Within PBEsol, ordered CaZn0.5Cd0.5As0.25P0.75 (Pm) (remark: doubtful) is found to have a hole effective mass mh* harmonically averaged over directions of 0.753 mₑ. Ge2Sc2Te5 (Cm) was studied in PBEsol, where its hole effective mass mh* harmonically averaged over directions equals 0.180 mₑ, its G_Hill equals 28.51 GPa, its Young's modulus (Voigt–Reuss–Hill average) equals 70.32 GPa, its ν_VRH equals 0.233 and its longitudinal wave velocity of the polycrystalline aggregate equals 3.762 km/s.